## Ca2MgPt4Ge3 (P-4m2)
LDA results
electronic DOS in a window of about ±0.2 eV centered on the Fermi energy: 0.586 states/eV per atom

## Cd3Cu2O5 (Immm), using the Ca3Cu2O5 cell parameters
GGA-PBEsol results
electronic DOS in a window of about ±0.2 eV centered on the Fermi energy: 0.256 states/eV per atom

## alpha-MoB
r²SCAN+rVV10+SOC results
electronic DOS in a window of about ±0.2 eV centered on the Fermi energy: 0.313 states/eV per atom

## quaternary Heusler CrFeCoGe (F-43m)
HISS results
electronic DOS in a window of about ±0.2 eV centered on the Fermi energy: 0.409 states/eV per atom
near-EF spin polarization: 57.14 %
maximum local spin moment: 3.591 μ_B

## SnGe3Pb6 (I-4m2)
HSE06 results
electronic DOS in a window of about ±0.2 eV centered on the Fermi energy: 0.171 states/eV per atom

## Ag3AuSe2 (R32)
GGA-PBEsol results
electronic DOS in a window of about ±0.2 eV centered on the Fermi energy: 0.065 states/eV per atom

## Lu2Pd3ZnSi4 (P-4m2)
GGA-PBEsol results
remark: doubtful
electronic DOS in a window of about ±0.2 eV centered on the Fermi energy: 0.311 states/eV per atom

## Ti5Cu4Al (P4/mmm), using the Ti5Ru4Al cell parameters
r²SCAN+rVV10 results
electronic DOS in a window of about ±0.2 eV centered on the Fermi energy: 0.644 states/eV per atom
near-EF spin polarization: -7.04 %
maximum local spin moment: 0.665 μ_B

## HfZr4MoSi4 (P4/m), using the HfTi4MoSi4 cell parameters
TPSS results
electronic DOS in a window of about ±0.2 eV centered on the Fermi energy: 0.352 states/eV per atom

## Bi3Se4 (R-3m), -1% biaxial strain in the (0001) plane
mBEEF results
electronic DOS in a window of about ±0.2 eV centered on the Fermi energy: 0.411 states/eV per atom

## IrPd3 (Pm-3m), using the IrRh3 cell parameters
MS2 results
remark: doubtful
electronic DOS in a window of about ±0.2 eV centered on the Fermi energy: 1.113 states/eV per atom
average Fermi velocity: 3.685 10⁵ m/s

## TiPtTe4 (P2/m), at 2 GPa
rev-vdW-DF2 results
electronic DOS in a window of about ±0.2 eV centered on the Fermi energy: 0.645 states/eV per atom

## Mn2Fe3Co2Pt (C2/m), [001] axis strained uniaxially by +1.2%
GGA-PBEsol results
electronic DOS in a window of about ±0.2 eV centered on the Fermi energy: 0.636 states/eV per atom
near-EF spin polarization: 25.94 %
maximum local spin moment: 2.975 μ_B
strain energy per atom: 0.777 meV/atom
axial stress under uniaxial loading (tensile positive): 1.833 GPa

## SrAuAl2Ge (I4mm), under 0.5 GPa
LDA results
electronic DOS in a window of about ±0.2 eV centered on the Fermi energy: 0.257 states/eV per atom

## hcp Pt (P63/mmc)
vdW-DF-cx results
electronic DOS in a window of about ±0.2 eV centered on the Fermi energy: 1.775 states/eV per atom

## Rh4CuAl3 (Pmmm), at 4.5 GPa
GGA-PBEsol results
electronic DOS in a window of about ±0.2 eV centered on the Fermi energy: 0.413 states/eV per atom

## 3R-CaSi2
PBEsol+D3 results
electronic DOS in a window of about ±0.2 eV centered on the Fermi energy: 0.290 states/eV per atom
average Fermi velocity: 4.041 10⁵ m/s

## RuCo2NiAl2 (P3m1), under 5 GPa
GGA-PBEsol results
electronic DOS in a window of about ±0.2 eV centered on the Fermi energy: 0.834 states/eV per atom
near-EF spin polarization: 9.92 %
maximum local spin moment: 0.669 μ_B

## Zr2AuAl (I4/mmm)
GGA-PBEsol results
electronic DOS in a window of about ±0.2 eV centered on the Fermi energy: 0.954 states/eV per atom
average Fermi velocity: 4.003 10⁵ m/s

## TbTe (Fm-3m), +2% biaxial strain in the (110) plane, other dimensions held
LDA (VWN) results
electronic DOS in a window of about ±0.2 eV centered on the Fermi energy: 7.886 states/eV per atom
average Fermi velocity: 0.435 10⁵ m/s
near-EF spin polarization: -94.68 %
maximum local spin moment: 5.582 μ_B

## Pb3GeO (Pm-3m)
SCAN+rVV10 results
remark: doubtful
electronic DOS in a window of about ±0.2 eV centered on the Fermi energy: 0.199 states/eV per atom

## Lu2RhCuGe4 (Amm2), -3% uniaxial strain along [010]
BEEF-vdW results
electronic DOS in a window of about ±0.2 eV centered on the Fermi energy: 0.298 states/eV per atom

## Ca2RuTaO6 (C2/m)
MS-PBEl results
electronic DOS in a window of about ±0.2 eV centered on the Fermi energy: 0.351 states/eV per atom
near-EF spin polarization: -98.16 %
maximum local spin moment: 0.774 μ_B

## La2RhCuGe4 (Amm2)
AM05 results
electronic DOS in a window of about ±0.2 eV centered on the Fermi energy: 0.391 states/eV per atom

## Sr2CuO2ClI (I4mm)
OFR2 results
electronic DOS in a window of about ±0.2 eV centered on the Fermi energy: 0.127 states/eV per atom

## BaMg2Ag4 (I4/mmm)
PBEsol+U+SOC results
electronic DOS in a window of about ±0.2 eV centered on the Fermi energy: 0.327 states/eV per atom

## La2PdPtGe2N2 (P-4m2)
GGA-PBEsol results
electronic DOS in a window of about ±0.2 eV centered on the Fermi energy: 0.383 states/eV per atom

## ScSe (P63/mmc)
GGA-PBEsol results
electronic DOS in a window of about ±0.2 eV centered on the Fermi energy: 0.687 states/eV per atom
average Fermi velocity: 3.363 10⁵ m/s
VRH shear modulus G: 51.29 GPa
Young's modulus E in the Hill approximation: 129.6 GPa
stiffness matrix element C11: 134.5 GPa
stiffness matrix element C12: 46.54 GPa

## ScPd2Al3 (P6/mmm)
WC results
electronic DOS in a window of about ±0.2 eV centered on the Fermi energy: 0.432 states/eV per atom

## LaZr2Ge (Cmcm)
r²SCAN+SOC results
electronic DOS in a window of about ±0.2 eV centered on the Fermi energy: 1.066 states/eV per atom

## α-Ta2C (P-3m1), -3% biaxial strain in the (10-10) plane
r²SCAN results
electronic DOS in a window of about ±0.2 eV centered on the Fermi energy: 0.211 states/eV per atom
strain energy per atom: 45.18 meV/atom
mean in-plane normal stress in the tension-positive convention: -17.94 GPa

## GaSb2Se (R3m), +3.6% shear, axes [0001] and [11-20]
r²SCAN+D3(BJ) results
electronic DOS in a window of about ±0.2 eV centered on the Fermi energy: 0.366 states/eV per atom
average Fermi velocity: 5.865 10⁵ m/s
strain energy per atom: 0.561 meV/atom
shearing stress: 0.224 GPa